Within r2SCAN+rVV10 shifted to the HSE06 gap, the sodium thallium calcium chloride NaTlCa₂Cl₈ (No. 10) is found to have a refractive index at long wavelengths of 1.78, an electronic permittivity of 3.18, a refractive index at 589 nm of 1.83, a birefringence at long wavelengths of 0.051, a birefringence at 589 nm of 0.057 and a Abbe number of 19.
Within r²SCAN, Sc₆CAs₂ (No. 14) is found to have a states at the Fermi level of 0.57 per eV per atom.
Within r²SCAN, intermetallic CoIr₂ (No. 164) is found to have a volume of 13 Å³/atom.
Fe3Ir2 (C2/m) was studied in r²SCAN, where its mean Bader basin volume (Fe) equals 10.1 Å³ and its mean Bader basin volume (Ir) equals 17.3 Å³.
the lanthanum gold germanide La₄AuGe (No. 62) was studied in r²SCAN, where its magnetisation equals 0.073 T and its spin polarisation at Fermi level equals 37 %.
Within r²SCAN, Y₅Ge₂O₁₂ (No. 12) (remark: metallic, and in good metals electrons carry most of the heat) is found to have a bulk over shear modulus of 2.23, a longitudinal sound speed of 7.06 km/s, a transverse sound speed of 3.74 km/s, a mean sound speed of 4.18 km/s, a Debye temperature of 533 K and a minimum lattice thermal conductivity of 1.5 W/(m K).
intermetallic ScMg₄Zn₇ (No. 156) was studied in r²SCAN, where its permittivity at 633 nm (ε1) equals -18 and its permittivity at 633 nm (ε2) equals 34.
Within r2SCAN shifted to the HSE06 gap, Na₂MgGeSe₄ (No. 121) is found to have a calculated onset above band gap of 0.83 eV, an onset of direct absorption at 10 per μm of 3.55 eV, a direct absorption at 589 nm of 0.00 per μm and an efficiency of an ideal solar cell 0.5 μm thick by direct absorption of 2.1 %.
Within r²SCAN, intermetallic ScIr₂Zn (No. 123) is found to have a reflectance (450 nm) of 44 %, a reflectance (550 nm) of 52 %, a reflectance (633 nm) of 62 % and a reflectance (650 nm) of 62 %.
Within r²SCAN, ZrGeTe3 (Pnma) is found to have a r2SCAN gap without the coupling of 0.19 eV.
The 121Sb Mössbauer spectrum of BiSbTe₃ (No. 160) was studied in r2SCAN+rVV10, where its isomer shift against InSb (Sb) equals -6.30 mm/s, its quadrupole coupling (Sb) equals -0.11 mm/s, its field gradient Vzz (Sb) equals 0.25 ×10²¹ V/m² and its field gradient's asymmetry (Sb) equals 0.00.
Within r²SCAN, intermetallic CaPtSn (No. 62) is found to have a shear modulus of 31.2 GPa, a Young's modulus of 83.8 GPa, a Poisson ratio of 0.34, a density of 8.75 g/cm³, a hydrostatic bulk modulus of 86.8 GPa and a universal anisotropy index of 0.51.